Simulation summary

* Ga2Al2NSb3 in P-4m2: DFT (PBEsol) density of states within about 0.2 eV of the Fermi energy 0.224 states/eV per atom